Simulation summary

AlAu₂Ca in Pnma
functional: r²SCAN
width of hyperbolic range: 0.00 eV
mean interband ε2 from 800 to 2500 nm: 41

MgTe in P4/nmm
functional: r²SCAN+rVV10
electrons per atom (filled shells, Te 5s): 1.9
band centre from the valence band top (filled shells, Te 5s): -10.32 eV
electrons per atom (filled shells, Te 5p): 5.2
band centre from the valence band top (filled shells, Te 5p): -1.81 eV